crystal & system & method & remark & out-of-plane polar cation-anion offset in cation plane 2 [Å] & out-of-plane polar cation-anion offset in cation plane 3 [Å] & out-of-plane polar cation-anion offset in cation plane 4 [Å] & out-of-plane polar cation-anion offset in cation plane 5 [Å] & out-of-plane polar cation-anion offset in cation plane 6 [Å] & out-of-plane polar cation-anion offset in cation plane 7 [Å] \\
\hline
a shorted capacitor of polar (Pca21) Hf0.5Zr0.5O2 (001) between RuAl(110) electrodes & 8 cation planes thick, ordered alloy, CsCl-type RuAl strained to fit the film, abrupt single-domain model, polarization counted from cubic fluorite, with 1/2 O removed and 1/2 F added for each outermost cation at its top interface, polarized away from the top interface, planes counted from the interface that the polarization points away from & r2SCAN+rVV10 & not checked against measurements & 0.28 & 0.30 & 0.30 & 0.30 & 0.30 & 0.31 \\
shorted metal-ferroelectric-metal structure of Pca2_1 Hf0.5Zr0.5O2(001) with Ta-terminated TaN(111) as top and bottom electrodes & 8 cation planes thick, ordered alloy, rock-salt TaN strained to fit the film, abrupt single-domain model, polarization counted from cubic fluorite, with 1/2 O removed and 1/2 F added for each outermost cation at its top interface, polarized away from the top interface, planes counted from the interface that the polarization points away from & r2SCAN+rVV10 & not checked against measurements & 0.29 & 0.31 & 0.31 & 0.31 & 0.32 & 0.31 \\
a shorted capacitor of polar (Pca21) Hf0.5Zr0.5O2 (001) on Ti-ended TiN(111) and under Mo(110) & 8 cation planes thick, ordered alloy, rock-salt TiN and bcc Mo strained to fit the film, abrupt single-domain model, polarization counted from cubic fluorite, polarized toward the top interface, planes counted from the interface that the polarization points away from & r2SCAN+rVV10 & not checked against measurements & 0.30 & 0.31 & 0.31 & 0.32 & 0.32 & 0.32 \\
a shorted capacitor of polar (Pca21) Hf0.5Zr0.5O2 (001) between V(111) electrodes & 8 cation planes thick, ordered alloy, bcc V strained to fit the film, abrupt single-domain model, polarization counted from cubic fluorite, planes counted from the interface that the polarization points away from & r2SCAN+rVV10 & not checked against measurements; an electrode reconstructed & 0.30 & 0.30 & 0.30 & 0.30 & 0.30 & 0.29 \\